Simulation summary

When the reaction Ru(C6H6)(chd) → RuC12H14(H)* (in which its Ru-C bond parts, with what it took from the surface in brackets; Ru(C6H6)(chd) = (benzene)(1,3-cyclohexadiene)ruthenium) on Si(100)-(2×1), with one H on each dimer atom (1.18 nm² cell) is calculated with r²SCAN+rVV10 (remark: this method missed its lab check on barriers; a lower path may exist), the reaction barrier from the adsorbed state is 1.36 eV and the transition-state energy relative to the separated reactants is 0.79 eV. We ran PBE0-D3(BJ) on r²SCAN+rVV10 geometries on the reaction Si-N + H2O → Si-OH + H-N of one molecule with one Si-N bond in amorphous Hf2Si2O5N2 (at one 1.69 Å bond picked for a low transition state, with the attacked Si bonded to 3 O and 1 N, and the leaving N to 1 Si and 3 Hf at angles of 95°, 97° and 138° to the bond) (remark: barely checked against measurements; a learned potential made the glass; other bonds change too; probably about 0.2 eV too low, to judge by coupled cluster on molecules; the search is unsure in glasses with a metal; includes the molecule's move from another atom, where it may react more easily; the attacked bond doesn't fully break) and found that its E_act with respect to the molecule's most favorable state next to the bond is 0.84 eV. When the etch step (*O)3Si(CH3) + HF(g) + H2O(g) → (*O)2SiF(CH3) + *OH + H2O(g) (HF breaking the Si-O back bond, with H2O as the proton's relay) on single-silanol-terminated (101) surface of α-cristobalite SiO2 with a hydroxyl density of 4.9 nm⁻² (lateral cell size: 1.63 nm²) is calculated with rev-vdW-DF2//r²SCAN+rVV10 (remark: r2SCAN+rVV10 missed its lab check on barriers), the activation energy Ea with respect to the adsorbed reactant state is 1.68 eV, the transition-state energy relative to the separated reactants is 0.36 eV and the activation barrier in the backward direction from an intermediate is 0.12 eV. When the reaction Te (adatom) + As (top layer) → Te (top layer) + As (adatom) (an adatom's exchange into the top layer) on clean GaAs(110) (1.35 nm² cell) is calculated with RPBE//r²SCAN+rVV10 (remark: not checked against measurements; a spin crossing wasn't calculated; its electronic state is in doubt), the activation barrier is 0.99 eV and the reverse reaction barrier is 0.90 eV. We ran optB88-vdW//r²SCAN+rVV10 on the reaction N-H* + WOCl4 → N-WOCl3* + HCl on a-Si3N4 with 4.3 NH2/nm² and 4.3 NH/nm² (1.16 nm² periodic slab model) (remark: r2SCAN+rVV10 missed its lab check on barriers; includes a surface proton's move; its edge-sharing tetrahedra may be unusually reactive; one patch of a glass that a learned potential made; the saddle may be that of another motion; the slab has a lower form) and found that its reaction barrier from the adsorbed state is 1.28 eV. We ran RPBE//r²SCAN+rVV10 on the etch step *Ga + *AsH + HF(g) + HF(g) → *Ga-F + *AsH-H + HF(g) (HF splitting its H-F bond over Ga and AsH, with a second HF as the proton's relay) on GaAs(110), with one OH on each top Ga and one H on each top As (in-plane supercell area: 1.35 nm2) (remark: not checked against measurements; the surface is metastable, as it has a lower form) and found that its energy barrier from the adsorbed state is 2.35 eV, its transition-state energy relative to the separated reactants is 1.30 eV and its energy barrier of the back reaction from an intermediate is 0.64 eV. When the reaction O-H* + Hf(MeCp)2Me2 → O-Hf(MeCp)Me2* + MeCpH (Hf(MeCp)2Me2 = dimethylbis(methylcyclopentadienyl)hafnium) on amorphous HfO2 with 6.7 OH/nm² (1.19 nm² periodic slab model) is calculated with HSE06-D3(BJ)//r²SCAN+rVV10 (remark: r2SCAN+rVV10 missed its lab check on barriers; a lower path may exist; crowded by its periodic images; one patch of a glass that a learned potential made), the reaction barrier from the adsorbed state is 1.54 eV and the transition-state energy relative to the separated reactants is -0.17 eV. We ran r²SCAN+rVV10 on the reaction O-H* + ZrCl4 → O-ZrCl3* + HCl (first ligand exchange) on OH/H-terminated Ge(100)-(2×1), one of each per dimer, with all OH groups on the same side of the dimer row (1.28 nm² simulation cell) (remark: this method missed its lab check on barriers) and found that its energy barrier measured from the adsorbed state is 0.86 eV, its transition-state energy relative to the separated reactants is -0.77 eV, its reverse barrier from the adsorbed products is 0.08 eV and its overall activation energy, largest rise from any state to a later one, with desorption included is 0.94 eV. When the reaction O-H* + Mo(cht)(CO)3 → O-Mo(CO)3(cht·H)* (Mo(cht)(CO)3 = tricarbonyl(cycloheptatriene)molybdenum) on amorphous Al2O3 with 7.2 OH/nm² (1.11 nm² periodic slab model) is calculated with r²SCAN+rVV10 (remark: this method missed its lab check on barriers; a lower path may exist; one patch of a glass that a learned potential made; the slab has a lower form), the reaction barrier from the adsorbed state is 1.40 eV and the transition-state energy relative to the separated reactants is 0.23 eV. We ran optB88-vdW//r²SCAN+rVV10 on the reaction C6H13S* → C6H13* + S* at a full inhibitor layer of hexanethiol (bound by HexSH → C6H13S* + ½ H2; 5.7 per nm²) on bare ruthenium(0001) (1.57 nm² periodic slab model) (remark: r2SCAN+rVV10 missed its lab check on layers' densities and losses) and found that its activation energy is 0.65 eV. We ran ωB97M-V//r²SCAN+rVV10 on the ligand transfer O* + SOCl2 → O-SOCl* + Cl*, which hands Cl to a top Sn atom (originally bonded to 5 O) on (110) face of rutile SnO2 without adsorbates (in-plane supercell area: 1.29 nm2) (remark: not checked against measurements; a barrierless path may exist; a lower path may exist; sensitive to the slab's thickness) and found that its energy barrier from the adsorbed state is 0.13 eV, its transition-state energy relative to the separated reactants is -0.89 eV and its Ea,rev is 2.36 eV. We ran rev-vdW-DF2//r²SCAN+rVV10 on the reaction Al(CH3)3(g) → Al(CH3)2* + CH3* (dissociative adsorption; Al(CH3)2 goes to the P atom and CH3 to the Ga atom) at two bonded surface atoms (bare Ga and bare P) on clean GaP(110) surface (computational cell spanning 1.25 nm^2) (remark: r2SCAN+rVV10 missed its lab check on barriers) and found that its reaction barrier with respect to the adsorbed initial state is 0.07 eV, its transition-state energy relative to the separated reactants is -1.07 eV, its reverse barrier height is 0.28 eV and its overall barrier Eb (biggest climb from any state to a downstream state in the energy diagram) is 0.07 eV.